We ran r2SCAN on WTaAl10 in P312 (remark: doubtful) and found that its electronic density of states near the Fermi level (within about 0.4 eV) is 0.256 states/eV per atom. When Au5Cu3Sn8 intermetallic in P2/m (+2% uniaxial strain along [001]) is calculated with vdW-DF2, the electronic density of states near the Fermi level (within about 0.4 eV) is 0.449 states/eV per atom. When WTiMo2S8 in Pmm2 is calculated with r²SCAN+rVV10, the electronic density of states near the Fermi level (within about 0.4 eV) is 0.268 states/eV per atom. When Pb5Ge7 in P3 is calculated with PBE, the electronic density of states near the Fermi level (within about 0.4 eV) is 0.292 states/eV per atom. When CaTiCo10 intermetallic in P6/mmm (-4.5% biaxial strain in the (0001) plane) is calculated with PBE (remark: doubtful), the electronic density of states near the Fermi level (within about 0.4 eV) is 1.335 states/eV per atom, the spin polarization P close to the Fermi level is -62.11 %, the highest spin moment of any atom is 1.517 μ_B, the elastic strain energy is 52.16 meV per atom and the average in-plane stress (σxx + σyy)/2 (tensile > 0) is -15.52 GPa. We ran WC on CrPdOSe in Pm (-0.8% uniaxial strain along [001]) and found that its electronic density of states near the Fermi level (within about 0.4 eV) is 0.595 states/eV per atom and its highest spin moment of any atom is 2.416 μ_B. When zirconium germanide (Zr5Ge3) in P6_3/mcm (+3% uniaxial strain along [0001], other dimensions held) is calculated with PBEsol, the electronic density of states near the Fermi level (within about 0.4 eV) is 0.569 states/eV per atom and the uniaxial stress σ (positive in tension) is 6.792 GPa. When trivanadium tetrasulfide (V3S4) in P6_3/m (+1.6% uniaxial strain along [11-20], other dimensions held) is calculated with PBE, the electronic density of states near the Fermi level (within about 0.4 eV) is 0.624 states/eV per atom, the elastic strain energy is 1.664 meV per atom and the uniaxial stress σ (positive in tension) is 2.100 GPa. When Co2OS in R-3m (spins ferromagnetic) is calculated with PBEsol, the electronic density of states near the Fermi level (within about 0.4 eV) is 1.131 states/eV per atom, the spin polarization P close to the Fermi level is -51.88 % and the highest spin moment of any atom is 1.160 μ_B. When La2Pd4Ga3Al3 in P6/mmm (-1% biaxial strain in the (10-10) plane) is calculated with PBEsol, the electronic density of states near the Fermi level (within about 0.4 eV) is 0.440 states/eV per atom, the elastic strain energy is 2.453 meV per atom and the average in-plane stress (σxx + σyy)/2 (tensile > 0) is -2.178 GPa. When Ta3Ir2Co6Al in Cm is calculated with PBE, the electronic density of states near the Fermi level (within about 0.4 eV) is 1.115 states/eV per atom. We ran r2SCAN on titanium iridium nickel silicide (Ti2IrNiSi2) in Pmn2_1 and found that its electronic density of states near the Fermi level (within about 0.4 eV) is 0.602 states/eV per atom. When hafnium zirconium nitride (HfZr2N3) in P-3m1 (+2.4% uniaxial strain along [11-20]) is calculated with revTPSS, the electronic density of states near the Fermi level (within about 0.4 eV) is 0.323 states/eV per atom. We ran optB88-vdW on Zr8CN7 in C2/m (+3.6% uniaxial strain along [100]) and found that its electronic density of states near the Fermi level (within about 0.4 eV) is 0.308 states/eV per atom. We ran PBE on osmium(IV) sulfide (OsS2) in Pa-3 (on the lattice of OsSe2) (remark: doubtful) and found that its electronic density of states near the Fermi level (within about 0.4 eV) is 0.117 states/eV per atom. When Si8C5Ge3 in Cm (+1.2% uniaxial strain along [001]) is calculated with PBEsol, the electronic density of states near the Fermi level (within about 0.4 eV) is 0.147 states/eV per atom, the elastic strain energy is 1.257 meV per atom and the uniaxial stress σ (positive in tension) is 2.666 GPa. When cadmium tin copper oxide (CdSn3Cu2O6) in P4mm is calculated with LDA, the electronic density of states near the Fermi level (within about 0.4 eV) is 0.259 states/eV per atom. When titanium tungsten iridium silicide (Ti4W3IrSi8) in Pm is calculated with PBEsol, the electronic density of states near the Fermi level (within about 0.4 eV) is 0.633 states/eV per atom. We ran LDA on Ga2InB3N6 in P3m1 and found that its electronic density of states near the Fermi level (within about 0.4 eV) is 0.216 states/eV per atom. When titanium disulphide (TiS2) in Pa-3 is calculated with LDA, the electronic density of states near the Fermi level (within about 0.4 eV) is 0.581 states/eV per atom, the VRH shear modulus G is 35.34 GPa, the VRH Young's modulus is 96.58 GPa, the Poisson's ratio (Hill) is 0.366, the longitudinal sound speed in the polycrystalline material is 6.791 km s⁻¹ and the polycrystalline transverse sound velocity is 3.118 km s⁻¹. We ran r2SCAN on aluminum telluride (Al3Te4) in Fd-3m (on the lattice of In3Te4) and found that its electronic density of states near the Fermi level (within about 0.4 eV) is 0.334 states/eV per atom. When tantalum niobium tungsten selenide (Ta2NbWSe8) in P-1 is calculated with PBE, the electronic density of states near the Fermi level (within about 0.4 eV) is 0.622 states/eV per atom. We ran PBE on GeBiTe2 in P2/m (P2/m order with 67% unlike pairs) and found that its electronic density of states near the Fermi level (within about 0.4 eV) is 0.542 states/eV per atom and its ΔE relative to the R-3m configuration is 27.48 meV per atom. When NbPt2Si3 in Pmc21 is calculated with LDA, the electronic density of states near the Fermi level (within about 0.4 eV) is 0.301 states/eV per atom. We ran r²SCAN+rVV10 on Zr2SSe2Te in P3m1 (+2% uniaxial strain along [1-100]) and found that its electronic density of states near the Fermi level (within about 0.4 eV) is 0.327 states/eV per atom. When YPb2 in Cmce is calculated with PBE, the electronic density of states near the Fermi level (within about 0.4 eV) is 0.665 states/eV per atom. We ran PBEsol on molybdenum platinum sulfide (Mo3PtS8) in P-6m2 and found that its electronic density of states near the Fermi level (within about 0.4 eV) is 0.250 states/eV per atom. When barium vanadium oxide (Ba3VO5) in I4/mcm is calculated with PBE (remark: doubtful), the electronic density of states near the Fermi level (within about 0.4 eV) is 0.323 states/eV per atom and the spin polarization P close to the Fermi level is 89.90 %. When Sn4Ge7Si in P3m1 (-0.8% biaxial strain in the (0001) plane) is calculated with PBE, the electronic density of states near the Fermi level (within about 0.4 eV) is 0.135 states/eV per atom. When Mn2FeTe3 in R-3c (+3% biaxial strain in the (0001) plane, other dimensions held) is calculated with PBEsol (remark: doubtful), the electronic density of states near the Fermi level (within about 0.4 eV) is 1.026 states/eV per atom, the spin polarization P close to the Fermi level is -38.20 % and the elastic strain energy is 10.83 meV per atom. When CoPt in P63/mmc (spins alternating (10-10) planes) is calculated with PBEsol, the electronic density of states near the Fermi level (within about 0.4 eV) is 1.734 states/eV per atom, the highest spin moment of any atom is 1.730 μ_B and the ΔE vs. the FM-initialized calculation is 264.8 meV per Co atom. In the lab, CoPt (CuAuI type, P4/mmm) shows an ordered moment of 1.6 μB (for Co, ordered). When MnFe2Pd4Pt5 intermetallic in Pmm2 (+2% uniaxial strain along [010], other dimensions held) is calculated with PBEsol, the electronic density of states near the Fermi level (within about 0.4 eV) is 0.943 states/eV per atom, the spin polarization P close to the Fermi level is -22.70 %, the highest spin moment of any atom is 3.754 μ_B, the elastic strain energy is 4.959 meV per atom and the uniaxial stress σ (positive in tension) is 5.786 GPa.